First-principles data

additional Cl atom in a-W₂N, mean over sampled cells, zero-point vibrations neglected / RPBE on rescaled r²SCAN geometries (remark: not checked against measurements; the glass itself settled at a site, which makes this unsure; a cell of the glass isn't fully settled; the settled glass's own saddles weren't calculated, which makes the barrier unsure; a most stable site has a host atom moved to another place, and a lower one may have been missed; an unconverged hop may be higher; the glass itself settled at a saddle, which makes this unsure; leaves out a cell with no converged saddle; for H in metallic glasses such barriers are mostly above the measured ones; a learned potential made the glass) / activation energy for diffusion Qd 3.64 eV
amorphous In-Ga-Zn-O (In:Ga:Zn = 1:4:1), O atom (bonded to 1 In and 2 Ga; 3.09 Å from the defect) at an O vacancy (charge +2; the missing O was bonded to 3 Ga; nearest metals Ga at 1.7 Å, Ga at 2.3 Å, Ga at 2.3 Å, Ga at 3.4 Å and Ga at 3.6 Å) / LAK on r²SCAN geometries (remark: such values missed their lab check; a learned potential made the glass) / ¹⁷O C_Q 5.42 MHz
gaseous BCl(NiPr2), name: chloro(diisopropylamido)boron / ωB97M-V//ωB97X-D3(BJ) (remark: not checked against measurements) / adiabatic EA 0.60 eV
reaction WBr₅(g) + 5/2 CH₃OH(g) → W(s) + 5/2 HCHO(g) + 5 HBr(g), per W atom deposited / optB88-vdW//rev-vdW-DF2 (remark: this method missed its lab check, putting depositions too far uphill) / electronic reaction energy ΔEr 4.08 eV / Gibbs free energy of reaction at 200 °C and 1 bar partial pressure of each gas 0.82 eV / Gibbs free energy of reaction at 300 °C and 1 bar partial pressure of each gas 0.30 eV / Gibbs free energy of reaction at 400 °C and 1 bar partial pressure of each gas -0.22 eV
gas-phase dissociative ionization e⁻ + Y(NMe2)2(OH) → Y(NMe2)(OH) + NMe2⁺ (rearranged) + 2 e⁻ / ωB97M-V//ωB97X-D3(BJ) (remark: not checked against measurements) / Eth (thermochemical, 0 K) 9.29 eV
a parallel bilayer of MoSi2N4 sliding from AbBcBbA BcCaCcB to AbBcBbA CaAbAaC stacking, under a vertical pressure of 8 GPa, sites lettered from the bottom, anions in capitals / optB86b-vdW (remark: not checked against measurements; this method probably binds layers somewhat too strongly) / sliding energy barrier 38.26 meV per unit cell / interlayer sliding barrier per unit area 5.243 meV Å⁻²
h-boron nitride, complex formed by B-site C and the N vacancy, at the measured lattice, charge -1, spin 1/2, about C1 symmetry, nucleus: N with 3 B at 1.42 to 1.63 Å, part of the defect, 2.8 Å from the atom with the most spin / PBEsol on HSE06 geometries (remark: this charge is never the stable one) / isotropic hyperfine parameter A_iso of ¹⁴N 0.26 MHz / nitrogen-14 anisotropic hyperfine parameter (A∥ − a)/2 0.50 MHz / ¹⁴N nuclear quadrupole coupling constant -2.42 MHz / spin density integrated over the atom's Voronoi cell 0.008 electrons
zinc blende Si₀.₅Ge₀.₅, Co interstitial, an ordered alloy, charge +1, spin 1, about Td symmetry, nucleus: Ge with 4 Si at 2.40 to 2.44 Å and 1 Co at 2.81 Å, 2.81 Å from the atom with the most spin, mean of 6 alike / DD-PBE0 on HSE06 geometries / spin density integrated over the atom's Voronoi cell 0.000 electrons